{"compound": "Mg9GaSn2", "space_group": "P4/mmm", "system": "In substituting for Sn, 1 in 8", "method": "DFT-HSE06", "near-Fermi-level density of states (DOS, window half-width ≈ 0.4 eV) [states/eV per atom]": 0.331}